Calculated properties

With WC, we obtain for TiVCN [P3m1] a net magnetic moment of 0.19 μB per atom.